DFT results

| Formula | Space group | Case | Functional | Result |
|---|---|---|---|---|
| CrPAs | C2/m | - | DFT-r2SCAN | D(E) averaged from about 0.2 eV below to about 0.2 eV above E$_F$ 0.204 states/eV per atom |
| strontium nitride fluoride | R$\bar{3}$m | (11$\bar{2}$0) surface, 3.8 Å film | SevenNet-l3i5+D3(BJ) (machine-learned potential) | surface energy 0.84 J m⁻² |
| TiHfTe$_4$ | P$\bar{3}$m1 | neutral Hf vacancy ($\mathrm{V_{Hf}}$), 24-atom cell | DFT-PBEsol | D(E) averaged from about 0.4 eV below to about 0.4 eV above E$_F$ 0.567 states/eV per atom |
| CaSrPBr | P4/mmm | (110) surface, 9.2 Å film | DFT-PBEsol | ionization potential 3.33 eV |
| molybdenum phosphide | P$\bar{6}$m2 | under -0.8% of biaxial strain in the (0001) plane | DFT-PBE | D(E) averaged from about 0.4 eV below to about 0.4 eV above E$_F$ 0.392 states/eV per atom |
| lautite (CuAsS) | Pnma | P substituting for S, 1 in 8 | DFT (LDA) | D(E) averaged from about 0.4 eV below to about 0.4 eV above E$_F$ 0.162 states/eV per atom |
| GeSi$_5$N$_8$ | I$\bar{4}$ | neutral O interstitial ($\mathrm{O_{i}}$), 28-atom cell | DFT-PBE | maximum change in position of a host atom 0.523 angstrom |
| LuYO$_3$ | P3m1 | - | SevenNet-0 (machine-learned potential) | atomic volume 13.3 Å³ per atom |